crystal & symmetry & system & method & remark & result \\
\hline
4H-carborundum & - & B substitutional on C neighboring a Be substitutional on Si (B_C–Be_Si), 4H polytype, charge 0, spin 1/2, on the hexagonal site of Si and the quasi-cubic site of C, about Cs symmetry, nucleus: C with 4 Si at 1.89 to 1.90 Å, 2.95 Å from the atom with the most spin, mean of 2 alike & HSE06 & this charge is never the stable one; probably depends on the cell's size & principal ¹³C hyperfine coupling constant of smallest magnitude -0.08 MHz; intermediate-magnitude principal value of the ¹³C hyperfine tensor 0.23 MHz; principal ¹³C hyperfine coupling constant of largest magnitude 11.3 MHz; core contribution to A_iso(¹³C) -4.26 MHz \\
cubic SrTiO3 (Pm-3m) doped with Zr on 3.7% of the Ti sites (6.2×10²⁰ cm⁻³) & - & neutral dopants on a regular lattice, r2SCAN cell of the dopant-free crystal, SOC off & LAK on r2SCAN geometries & not checked against measurements; forms that distort the whole host were lower & calculated gap between occupied and unoccupied bands of the doped supercell at the sampled k-points 2.524 eV \\
F/Si(110) at a coverage of one F on every top-layer Si atom & - & etch step (*Si)(*SiF)SiF2 + H2O(g) → (*Si)SiF2(OH) + *SiHF (H2O breaking the Si-Si chain bond; once the site has reacted with 1 F2), simulation cell of 1.25 nm² & rev-vdW-DF2//r2SCAN+rVV10 & r2SCAN+rVV10 missed its lab check on barriers & energy barrier from the adsorbed reactants to the transition state 1.54 eV; transition-state energy relative to the separated reactants 1.08 eV; reverse barrier 1.78 eV \\
hydroxylated α-Al2O3(1-102) substrate with 4.1 × 10¹⁴ terminal and 4.1 × 10¹⁴ bridging OH groups per cm² & - & C atom (in C2H5S; bonded to 2 H, C and S) of reacted EtSH (split into C2H5S (on Al) and H (on O)), coverage 0.82 × 10¹⁴ cm⁻² & r2SCAN on r2SCAN+rVV10 geometries & other products may be lower & ground-state QTAIM charge of C -0.03 e; C Bader charge (core-hole state, incl. hole charge) -1.06 e; extra electrons in the adsorbate's Bader volumes with the core hole relative to the ground state (overestimate of charge transfer) 0.16 \\
aluminium nitride & - & Pd substitutional on Al (Pd_Al), total magnetic moment 2 μB for q = +1 and 3 μB for q = 0 & HISS & such values missed their lab check & Eem for electron capture at q = +1 (vertical, if radiative) 4.51 eV; vertical photoionization energy for electron emission from charge state 0 5.93 eV; vertical PL energy, valence band hole captured by the defect at q = 0 0.68 eV; Franck-Condon photoionization energy for hole release from charge +1 2.11 eV \\
monoclinic hafnium dioxide & P21/c & C substitutional on O neighboring a La substitutional on Hf (C_O–La_Hf), on O bonded to 3 Hf at 2.08 Å on average, magnetization 1 μB per cell at charge +2 and 2 μB per cell at charge +1, not the lowest-energy form at charge +2 & r²SCAN & it has rearranged away from the named sites; one charge is never the lowest (negative U); such values missed their lab check & emission FWHM at 0 K for electron capture in charge state +2 0.58 eV \\
pristine NiSi(010) in the Pnma setting with b as the smallest lattice parameter & - & C atom (in C3H10NSi; bonded to 3 H and Si; one of 3 alike) of reacted SiMe3(NHSiMe3) (split into C3H9Si (on Si) and C3H10NSi (on Si)), coverage 0.44 × 10¹⁴ cm⁻² & r2SCAN ΔSCF on r2SCAN+rVV10 geometries & not checked against measurements; the thin slab distorts; the surface is metastable, as it has a lower form; other products may be lower; a charge-transfer final state, so the main line may lie higher & core-level C 1s binding-energy shift (relative to C bonded to 3 H and Si in gaseous SiMe3(NHSiMe3), after adding the adsorbate-free surface's work function) -0.56 eV; final-state (screening) part of the C 1s shift (relative to C bonded to 3 H and Si in gaseous SiMe3(NHSiMe3), after adding the adsorbate-free surface's work function) -1.29 eV \\
ordinary near-interface O atom in the a-Al2O3/SnO(001) system & - & 6.1 Å into the amorphous Al2O3 from interface 2, total charge +1, reaction: O-H → H on another O, sought towards the channel's middle & r2SCAN+rVV10 + transition-state theory with a kT/h prefactor & one path at one site in one model; not checked against measurements & log10 of the ZPE-corrected forward rate constant in s⁻¹ at 125 °C 10.9; log10 of the ZPE-corrected forward rate constant in s⁻¹ at 400 °C 11.9; log10 of the ZPE-corrected reverse rate constant in s⁻¹ at 125 °C 1.7; log10 of the ZPE-corrected reverse rate constant in s⁻¹ at 400 °C 6.5 \\
hafnium disilicide & Cmcm & unsupported nanowire of diameter 1.3 nm with its axis along [001], made, 30 atoms per unit cell, composition Hf10Si20, T = 300 K, transport along the wire axis & PBEsol + non-self-consistent spin-orbit coupling on rescaled r2SCAN geometries & not checked against measurements & ballistic conductance 5.75 G₀; ballistic conductance per unit cross-sectional area 0.338 ×10¹⁵ S/m²; Sharvin conductance per unit area relative to the bulk value 0.812; conductivity relative to bulk at the same constant relaxation time 0.404 \\
CO adsorbed on hydroxylated monoclinic ZrO2(-111), with 2.3 terminal OH, 2.3 bridging OH and 2.3 H2O per nm² & - & coverage 0.75 per nm², intact & r2SCAN+rVV10 & - & slab deformation energy 0.05 eV; E_def(adsorbate) 0.00 eV; interaction energy of the deformed adsorbate and surface -0.54 eV; ΔEc,nl on adsorption (nonlocal dispersion term) -0.14 eV; ΔZPE_ads 0.05 eV; maximum harmonic frequency of the adsorbate 2212 1/cm \\
zinc telluride & - & P substitutional on Te neighboring interstitial H (P_Te–H_i), charge 0, C3v symmetry, local vibrational mode: the highest of 7 found about its light atoms, mainly a stretch of P-H & r²SCAN & the defect has a further local mode, which wasn't calculated & kinetic energy distribution (KED) fraction for the H atom in the defect 0.97; kinetic energy distribution (KED) fraction for the P atom in the defect 0.03; tilt of the defect H atom's oscillation direction away from ⟨111⟩ 0 degrees \\
non-crystalline Ga2O3 & - & O atom (bonded to 3 Ga; 3.29 Å from the defect) at interstitial H (charge -1; as H on metal; nearest metals Ga at 1.6 Å, Ga at 1.8 Å, Ga at 3.3 Å, Ga at 3.3 Å and Ga at 3.4 Å) & LAK on r2SCAN geometries & such values missed their lab check; a learned potential made the glass; usually not the lowest form at this charge & ¹⁷O QCC (C_Q) 4.19 MHz \\
reaction Hf(CH3O)(MeCp)(CH3)* → Hf(CH3O)(CH3)* + (MeCp)* on Hf/N-terminated HfN(100) & - & - & harmonic transition-state theory on RPBE//rev-vdW-DF2 & - & log10 kf(200 °C) in s⁻¹ -4.1; log10 kf(300 °C) in s⁻¹ -1.2; log10 kf(400 °C) in s⁻¹ 0.8; log10 of the backward rate constant in site⁻¹ s⁻¹ at 300 °C and unit coverages 4.5 \\
Co(0001) (clean surface) & - & surface Co atom (bonded to 9 Co, and to C of the adsorbate; 0.1 Å above the adsorbate-free surface's top heavy atom; one of 3 alike) beside reacted SiMe3(NHSiMe3) (split into C5H16NSi2 (on Co) and CH3 (on Co)), coverage 0.68 × 10¹⁴ cm⁻² & PBEsol ΔSCF on r2SCAN+rVV10 geometries & its lab check passed, but had no case like this; its calibration, in a metal, may not carry over; other products may be lower; about the mean of a spin-split line & EB(Co 2p3/2) (EF = 0, calibrated to one experimental line) 778.21 eV \\
bare anatase TiO2(001) & - & etch step (*Cl)2(*O)TiCl2 → the surface without it + TiCl4(g) (TiCl4 leaving; once the site has reacted with 4 HCl), 1.28 nm² cell & ωB97M-V//r2SCAN+rVV10 & not checked against measurements; other bonds change too; the surface is metastable, as it has a lower form & reaction energy including product desorption 2.13 eV; energy change on desorption of the gaseous product 1.02 eV \\
Ru(0001) with a quarter monolayer of atomic oxygen adsorbed at hcp hollows in a (2×2) arrangement & - & surface Ru atom (bonded to O and 9 Ru, and to 2 C of the adsorbate; 1.1 Å below the adsorbate-free surface's top heavy atom) beside intact adsorbed C2H2, coverage 0.99 × 10¹⁴ cm⁻² & r2SCAN+rVV10 & - & r(Ru-O) 2.04 Å; shortest Ru–Ru bond length 2.61 Å; largest bond length d(Ru–Ru) 2.82 Å; Ru–C(ads) bond length 2.16 Å \\